Computed values

| compound | symmetry | system | functional | average distance from each atom to its closest neighbor [angstrom] | film thickness t from the outermost nuclear positions [angstrom] | minimum distance between any two atoms [angstrom] |
|---|---|---|---|---|---|---|
| Li$_3$InGa(11-20) slab | R3m | t$_{film}$ = 4.6 Å | PBE | 2.734 | 2.772 | 2.705 |